Computed values

Fe-doped antipolar orthorhombic Pbca Hf0.5Zr0.5O2 with 12.5% Fe on the cation sites and 3.12% charge-compensating O vacancies on the O sites, 0 GPa, Hf14Zr14Fe4O62 quasirandom supercell, single configuration; r²SCAN+rVV10 (remark: not checked against measurements); shortest lattice parameter of the pseudocubic cell: 5.016 Å; median of the three pseudocubic lattice parameters: 5.029 Å; largest of the three pseudocubic cell lengths: 5.201 Å
antipolar Pbca phase of HfO2 with 3.12% cation-site La and 1.56% anion-site F substitution, 0 GPa, Hf31LaO63F quasirandom supercell, single configuration; GGA-PBEsol (remark: not checked against measurements); shortest lattice parameter of the pseudocubic cell: 5.016 Å; median of the three pseudocubic lattice parameters: 5.069 Å; largest of the three pseudocubic cell lengths: 5.231 Å